Calculated properties

formula  symmetry  case  measured  functional  remark  formation energy from the elements [eV/atom]
ZrGe (zirconium monogermanide)  Pnma  -  -  vdW-DF3-opt1  doubtful: it includes the strain energy of another functional's geometry  -0.87
Hf2TaWSi2  Pmn21  superlattice, 2/2 stacking  -  AM05  -  -0.76
CuAl  Pm-3m  -  CuAl (η2, C2/m): formation enthalpy = -39.9 kJ/mol, or -0.207 eV/atom  HSE06  doubtful: it includes the strain energy of another functional's geometry  -0.14
La2FeRuAl6  P4/mmm  2 + 2 superlattice  -  r2SCAN  -  -0.45
ordered Zr0.5Ti0.5SeS  Pm  superlattice, 1/1 stacking  -  r²SCAN+D3(BJ)  -  -1.56
Rb2CuP  Cmcm  -  -  PBEsol  -  -0.28
K2ScInO4  P-3m1  superlattice, 1/1 stacking  -  PBEsol  -  -2.26
ordered PtPdSi0.5Ge0.5  P4mm  superlattice, 1/1 stacking  -  r2SCAN  -  -0.57
ZrRu2SiGe  P4/mmm  superlattice, 1/1 stacking  -  r2SCAN  -  -0.67
ordered BaZn0.5Hg0.5O2  P2/m  superlattice, 1/1 stacking  -  r2SCAN  -  -1.95
Sr4BiSbBr2  P21/m  superlattice, 2/2 stacking  -  PBEsol  -  -1.46
Ru2BC  P-6m2  1 + 1 superlattice  -  HSE06  doubtful: it includes the strain energy of another functional's geometry  -0.01
La2Pt2CuAuZn4  P-4m2  superlattice, 1/1 stacking  -  r2SCAN  -  -0.68
TaVIr2  P4/mmm  superlattice, 1/1 stacking  -  HSE06  doubtful: it includes the strain energy of another functional's geometry  -0.68
Ni4Au  Immm  -  -  MACE-MPA-0 (machine-learned potential)  -  0.09
ordered Ta0.5Nb0.5Ir3  P-6m2  superlattice, 1/1 stacking  -  PBEsol  -  -0.66
β-molybdenum digermanide  -  -  -  HSE06  -  -0.18
Mg2YSi2  I4/mmm  -  -  PBEsol  -  -0.40
LiPd2  Fd-3m  -  -  LDA  doubtful: it includes the strain energy of another functional's geometry  -0.18
CdPbAsP  I212121  superlattice, 1/1 stacking  -  PBEsol  -  0.10
HfTiRhAu3  P4mm  2 + 2 superlattice  -  rMS-RPBEl  -  -0.67
AuAlZn  P4/mmm  4 + 4 superlattice  -  LDA  doubtful: it includes the strain energy of another functional's geometry  -0.18
LaNbO4  Cmc21  -  -  PBEsol  -  -3.24
ordered IrSn0.5Ge0.5  Pmma  superlattice, 1/1 stacking  -  SOGGA  doubtful: it includes the strain energy of another functional's geometry  -0.17